When HfZr2CN2 in C2/m, No. 12 is calculated with PET-OMat-S (machine-learned potential), the average volume per atom is 12.3 A^3/atom.